When ZnGa$_3$ [Pm-3m] is calculated with r2SCAN, the formation energy is 0.13 eV per atom.

We ran PBEsol on CaY$_3$Si$_8$ [P6/mmm] and found that its formation energy is -0.56 eV per atom.

When Ge$_3$Te$_2$Se [Pnma] is calculated with r2SCAN+rVV10, the formation energy is -0.07 eV per atom.

We ran HSE06+D3 on WMo3Se8 [P63/mmc] and found that its formation energy is -0.73 eV per atom.

We ran r2SCAN on wurtzite-derived zinc titanium nitride and found that its formation energy is -1.06 eV per atom.

When RbCuMg3Te4 [C2/m] is calculated with HSEsol, the formation energy is -0.91 eV per atom.

We ran r2SCAN on CaBiO$_3$ [R3] and found that its formation energy is -2.00 eV per atom.

When Ra$_2$Sr$_4$Ge$_3$N$_4$ [Ccce] is calculated with r2SCAN, the formation energy is -0.69 eV per atom.

When Ba2La2Nd2Mg3HfTa2O18 [P-1] is calculated with r2SCAN, the formation energy is -3.44 eV per atom.

When Ti$_5$Ta$_3$N$_9$ [P1] is calculated with r2SCAN, the formation energy is -1.66 eV per atom.

We ran HSE06 on La$_2$Bi$_2$Ti$_3$O$_{12}$ [I4/mmm] and found that its formation energy is -2.82 eV per atom.

We ran PBEsol on Sc$_2$Pt$_6$B [Fm-3m] and found that its formation energy is -0.96 eV per atom.

We ran r2SCAN on Ca$_2$NiO$_4$ [Pbam] and found that its formation energy is -2.22 eV per atom.

We ran PBEsol on La3Mg2N4 [R-3m] and found that its formation energy is -1.14 eV per atom.

We ran r2SCAN on SiO2 [R32] and found that its formation energy is -3.02 eV per atom. As measured, SiO2 (alpha quartz, P3121) has a formation enthalpy of -910.94 kJ/mol, or -3.1471 eV/atom.

We ran r2SCAN on Pd5CuZn3 [I4mm] and found that its formation energy is -0.47 eV per atom.

We ran HSE06 on Ca$_3$Lu$_2$Ta$_2$Mo$_3$O$_{20}$ [P2/c] and found that its formation energy is -2.85 eV per atom.

We ran r2SCAN on lithium peroxide [Pnnm] and found that its formation energy is -1.49 eV per atom. When Li2O2 (P63/mmc) is measured, the formation enthalpy is -634.3 kJ/mol (298.15 K).

When rock-salt ScAs [Fm-3m] is calculated with r2SCAN, the formation energy is -1.59 eV per atom. As measured, it has a formation enthalpy of -268 kJ/mol (298 K).

When Be2Sn2AsP3 [C2] is calculated with r2SCAN, the formation energy is -0.28 eV per atom.

When Ti2CH2 [P-3m1] is calculated with r2SCAN+D4, the formation energy is -0.88 eV per atom.

We ran r2SCAN on Ba$_2$Ta$_{15}$O$_{32}$ [R-3] and found that its formation energy is -3.01 eV per atom.

When Ta16B15 [Cmm2] is calculated with r2SCAN, the formation energy is -0.82 eV per atom.

We ran r2SCAN+rVV10 on CuAl$_5$ [Cmcm] and found that its formation energy is -0.02 eV per atom.